We ran PBEsol+SOC on MnNi5Ga4 (space group P4/mmm) (at 20 GPa) and found that its net spin moment is 0.4 μB/atom. When CsIBr6 (space group No. 2) is calculated with MGGAC (remark: doubtful), the reciprocal of the direction-averaged inverse hole effective mass is 1.405 m_0. When AgZnBi (space group C2/m) (+2.4% biaxial strain in the (010) plane) is calculated with HSE06, the cell volume per atom is 24 Å³/atom. When Nb2WCo5 (space group No. 44) (on the lattice of Nb2WMo5) is calculated with PBEsol, the calculated energy gap is 0.0 eV. We ran MS1 on Hf2SiPTe2 (space group No. 115) and found that its calculated energy gap is 0.0 eV. We ran mBJ on Rb2SbSeCl5 (space group No. 107) (+1.12% shear strain between [110] and [001]) and found that its calculated energy gap is 1.1 eV. We ran r2SCAN on Mg7CuO8 (space group No. 123) and found that its transverse sound velocity v_t of the polycrystalline aggregate is 5.482 km s⁻¹ and its elastic Debye temperature θ_D is 858.4 K. We ran HSE06 on Ba2Cu2Cd2Te5 (space group No. 1) (remark: doubtful) and found that its conduction-band effective mass is 0.37 m_0. We ran r2SCAN on Ti5WCo4 (space group P4/mmm) and found that its length of lattice vector a is 3.031 Å, its lattice parameter c is 14.73 Å, its ρ_calc is 8.088 g/cm3, its average nearest-neighbour interatomic distance is 2.581 Å, its shortest bond length from Ti to its first coordination sphere is 2.539 Å and its maximum first-shell bond length around titanium is 3.218 Å. When V4CrSe4 (space group I4/m) is calculated with PBEsol, the formation energy from the elements is -0.6 eV/atom. We ran DD-r2SCANH on SiBr4 (space group C2/c) and found that its calculated min. direct gap is 7.454 eV and its median optical transition energy E_med is 12.36 eV. When PtIrGeSi (space group Pm) is calculated with PBEsol, the formation energy from the elements is -0.6 eV/atom. When InAlNSb (space group No. 156) is calculated with HSE06, the DOS near E_F (about ±0.2 eV) is 0.218 states/eV per atom. When WAu3 (space group Pmmn) (+1.5% uniaxial strain along [010]) is calculated with OFR2, the cell volume per atom is 17 Å³/atom. We ran PBEsol on HfNbV2N4 (space group No. 123) and found that its cell volume per atom is 10 Å³/atom. When K2TeBr4I2 (space group No. 12) (-1% biaxial strain in the (010) plane) is calculated with vdW-DF-cx, the calculated energy gap is 1.9 eV. When MnCo3Ga2 (space group No. 164) (-1.2% uniaxial strain along [1-100]) is calculated with r2SCAN, the length of lattice vector a is 3.996 Å, the lattice parameter c is 9.913 Å, the ρ_calc is 8.915 g/cm3, the average nearest-neighbour interatomic distance is 2.428 Å, the shortest bond length from Co to its first coordination sphere is 2.412 Å and the maximum first-shell bond length around cobalt is 2.854 Å. We ran PBEsol on BePbSn2As4 (space group No. 82) and found that its formation energy from the elements is 0.1 eV/atom. We ran PBEsol on Ba2La2O5 (space group No. 123) and found that its conduction-band effective mass is 0.41 m_0. We ran PBEsol on La3Tl (space group No. 221) and found that its DOS near E_F (about ±0.2 eV) is 1.411 states/eV per atom and its average Fermi velocity is 2.957 10⁵ m/s. When V2RhPt (space group No. 123) is calculated with PBEsol, the C13 is 175.5 GPa, the C33 is 436.1 GPa, the C44 is 154.6 GPa, the Poisson's ratio (Hill) is 0.286, the polycrystalline longitudinal elastic wave velocity v_l is 5.985 km s⁻¹ and the transverse sound velocity v_t of the polycrystalline aggregate is 3.279 km s⁻¹. When BaPt2Si (space group No. 194) is calculated with HSE06, the formation energy from the elements is -0.9 eV/atom. We ran PBEsol on silicon mononitride (space group No. 58) and found that its bulk modulus B_0 is 157 GPa. When Sc4GaC2Pb (space group No. 187) is calculated with r2SCAN-L, the DOS near E_F (about ±0.2 eV) is 0.225 states/eV per atom.